Bi2InO6Sc [No. 146]
functional: DFT-PBE
mean electron mass: 0.78 m_e

Na3AlP2 [C2/c], -4.5% biaxial strain in the (001) plane
functional: DFT (r2SCAN)
mean electron mass: 0.51 m_e

O6Pb2TiZr [No. 123]
functional: DFT-PBEsol
remark: doubtful
mean electron mass: 0.77 m_e

CdInO4Sc [No. 160], +3% uniaxial strain along [0001], other dimensions held
functional: DFT (r2SCAN)
mean electron mass: 0.26 m_e

H2LiNa [No. 123], -1% biaxial strain in the (001) plane
functional: PBE+D3(BJ)
remark: doubtful
mean electron mass: 0.46 m_e

AlB7N8 [No. 44]
functional: PBE+D3(BJ)
remark: doubtful
mean electron mass: 0.72 m_e

Mo4SSe7 [Cm], +1.6% uniaxial strain along [010], other dimensions held
functional: GFN1-xTB (tight binding)
remark: doubtful: it relaxed to a cell whose proportions differ from the given one's by over 8%
mean electron mass: 0.98 m_e

HfPtS4 [No. 10], -4.5% uniaxial strain along [001]
functional: DFT (LDA)
remark: doubtful
mean electron mass: 0.43 m_e

Mg4TeSeS2 [Cm]
functional: DFT-PBEsol
mean electron mass: 0.23 m_e

Zn2SSe [P3m1], -1.6% biaxial strain in the (0001) plane
functional: DFT (r2SCAN)
mean electron mass: 0.17 m_e

AlIn3P4 [No. 215], +2% uniaxial strain along [110]
functional: DFT (r2SCAN)
mean electron mass: 0.13 m_e

Ba3HfO9Ti2 [No. 38], +1.2% uniaxial strain along [001]
functional: DFT-PBEsol
mean electron mass: 0.80 m_e

O6Pb2TaY [No. 38], +4.5% uniaxial strain along [010]
functional: DFT-PBEsol
mean electron mass: 0.46 m_e

AlGa2InS6 [No. 146]
functional: DFT (LDA)
mean electron mass: 0.11 m_e

HfSnCl8 [P2], -4.5% uniaxial strain along [100]
functional: DFT-PBE
remark: doubtful
mean electron mass: 3.62 m_e

HfO8Si2Sn [No. 44], +1.6% biaxial strain in the (001) plane
functional: DFT-PBEsol
mean electron mass: 0.33 m_e

Cs2N2SZn3 [No. 191]
functional: PBE+D3(BJ)
remark: doubtful: the gap is so narrow that the bands may be inverted
mean electron mass: 0.23 m_e

Al2As4BGa [No. 8], +0.8% uniaxial strain along [100]
functional: DFT-PBEsol
remark: doubtful: the gap is so narrow that the bands may be inverted
mean electron mass: 0.20 m_e

Mo2S3Te, free-standing 2D crystal, +1.5% biaxial strain in its plane
functional: DFT-PBE
mean electron mass: 0.44 m_e

O4TiZr [No. 4], +3% uniaxial strain along [010], other dimensions held
functional: DFT (LDA)
remark: doubtful
mean electron mass: 1.72 m_e

F4S [No. 19]
functional: DFT (LDA)
remark: doubtful
mean electron mass: 5.02 m_e

BaO6SrTi2 [No. 160], -2.4% biaxial strain in the (0001) plane
functional: DFT-PBE
mean electron mass: 0.87 m_e

Ag3Bi2S6Sb [No. 164]
functional: DFT-PBE
remark: doubtful: the gap is so narrow that the bands may be inverted
mean electron mass: 0.23 m_e

AgH2KO2 [No. 6]
functional: DFT-PBE
mean electron mass: 0.49 m_e